Calculated properties

With RPBE on r2SCAN geometries, we obtain for one impact of a neutral 50 eV Kr atom on monoclinic-phase HfO2(-111) without adsorbates (perpendicular impact, aimed 0.80 Å laterally from an O atom 1.2 Å beneath the top and 1.59 Å from a Hf atom 1.2 Å beneath the top, 0 K slab, at the instant of greatest force on the projectile) (remark: not checked against measurements; one trajectory, not a mean) a potential energy (relative to the slab at rest and the projectile far away) of 20.38 eV.
Calculations on one impact of a neutral 15 eV Ar atom on unsupported monolayer graphene (0 K slab, normal-incidence trajectory whose line lies 1.10 Å and 1.11 Å from two C atoms at the top, taken at the projectile's force maximum) with RPBE on r2SCAN geometries (remark: not checked against measurements; one trajectory, not a mean) yield a potential energy (relative to the slab at rest and the projectile far away) of 9.56 eV.
With PBEsol on r2SCAN geometries, we obtain for one impact of a neutral 35 eV Ar atom on reconstructed amorphous Al2O3 with F (along the normal, straight-in line passing 1.32 Å from F (z = +0.7 Å) and 1.45 Å from Al (z = −0.5 Å), z from the top, slab at 0 K, when the projectile feels its largest force) (remark: not checked against measurements; one trajectory, not a mean; a learned potential made the glass) a potential energy (relative to the slab at rest and the projectile far away) of 10.10 eV.
With r2SCAN+rVV10 on r2SCAN geometries, we obtain for one impact of a neutral 25 eV Xe atom on bare (100) face of Si with tilted dimers in p(2×2) periodicity (at normal incidence, lateral offsets 1.79 Å from Si at the top and 0.84 Å from Si 1.4 Å down from the top, surface at 0 K, at F_max on the projectile) (remark: not checked against measurements; one trajectory, not a mean) a potential energy (relative to the slab at rest and the projectile far away) of 6.14 eV.
With PBEsol on r2SCAN geometries, we obtain for one impact of a neutral 35 eV Ar atom on bare W(110) (incident along the normal, aimed at a point 0.1 Å from the middle of the widest gap between the top atoms, on a line that passes 1.57 Å from W at the top and 1.73 Å from W at the top, slab at 0 K, at the moment of the greatest force on the projectile) (remark: not checked against measurements; one trajectory, not a mean) a potential energy (relative to the slab at rest and the projectile far away) of 14.98 eV.
Calculations on one impact of a neutral 35 eV Ar atom on Cl-terminated Si0.5Ge0.5(100)-(2×1) (one Cl per dimer atom) (normal incidence (polar angle 0°), impact parameter 0.1 Å to the highest atom (Cl), 0.10 Å to Cl 2.0 Å above the top and 0.75 Å to Ge at the top, slab temperature 0 K, at the force maximum on the projectile) with r2SCAN+rVV10 on r2SCAN geometries (remark: not checked against measurements; one trajectory, not a mean) yield a potential energy (relative to the slab at rest and the projectile far away) of 18.68 eV.
With PBEsol on r2SCAN geometries, we obtain for one impact of a neutral 15 eV Ar atom on amorphous Si3N4 bearing fluorine and NH in a rearranged geometry (impact along the surface normal, aimed at 0.1 Å from the centre of the broadest gap between the top-lying atoms, b = 0.24 Å relative to H 1.7 Å below the top and b = 0.37 Å relative to N 2.5 Å below the top, slab at 0 K, at the peak of the force on the projectile) (remark: not checked against measurements; one trajectory, not a mean; a learned potential made the glass) a potential energy (relative to the slab at rest and the projectile far away) of 4.94 eV.
With r2SCAN, we obtain for one impact of a neutral 15 eV Ar atom on bare Ge(100), with buckled dimers (p(2×2)) (incident along the normal, aimed at a point 0.1 Å from the middle of the widest gap between the top atoms, on a line that passes 1.88 Å from Ge 1.6 Å below the top and 0.26 Å from Ge 3.0 Å below the top, slab at 0 K, at the moment of the greatest force on the projectile) (remark: not checked against measurements; one trajectory, not a mean) a potential energy (relative to the slab at rest and the projectile far away) of 10.80 eV.
With r2SCAN, we obtain for one impact of a neutral 5 eV H atom on bare TiN(100) (incident along the normal, on a line that passes 1.08 Å from N at the top and 1.12 Å from Ti 0.2 Å below the top, slab at 0 K, at the moment of the greatest force on the projectile) (remark: not checked against measurements; one trajectory, not a mean; leaves out the loss to the electrons, which may be larger) a potential energy (relative to the slab at rest and the projectile far away) of 3.94 eV.
With RPBE on r2SCAN geometries, we obtain for one impact of a neutral 15 eV Ar atom on Cu(111) with 9.1 nm⁻² of Cl added to the clean surface (θi = 0°, aim point 0.1 Å off the centre of the largest gap between the top atoms, impact parameters 0.09 Å to Cu (0.5 Å below the top) and 1.39 Å to Cu (2.5 Å below the top), T = 0 K, at the instant of maximum force on the projectile) (remark: not checked against measurements; one trajectory, not a mean) a potential energy (relative to the slab at rest and the projectile far away) of 11.38 eV.
Calculations on one impact of a neutral 25 eV Ne atom on isolated h-BN monolayer (incident along the normal, aimed at a point 0.1 Å from the highest B atom, on a line that passes 0.10 Å from B at the top and 1.38 Å from N at the top, slab at 0 K, at the moment of the greatest force on the projectile) with PBEsol on r2SCAN geometries (remark: not checked against measurements; one trajectory, not a mean) yield a potential energy (relative to the slab at rest and the projectile far away) of 14.81 eV.
Calculations on one impact of a neutral 50 eV Ar atom on clean α-quartz SiO2(0001) closed with siloxane bridges (at normal incidence, lateral offsets 1.66 Å from O at the top and 1.59 Å from O 0.2 Å down from the top, surface at 0 K, at F_max on the projectile) with r2SCAN+rVV10 on r2SCAN geometries (remark: not checked against measurements; one trajectory, not a mean) yield a potential energy (relative to the slab at rest and the projectile far away) of 20.26 eV.
Calculations on one impact of a neutral 15 eV Ar atom on single layer of WSe2 (incidence along the surface normal, lateral distance 0.51 Å to an Se at the top and 1.48 Å to a W 1.7 Å below the top, slab temperature 0 K, at peak projectile force) with HSE06 on r2SCAN geometries (remark: not checked against measurements; one trajectory, not a mean) yield a potential energy (relative to the slab at rest and the projectile far away) of 9.73 eV.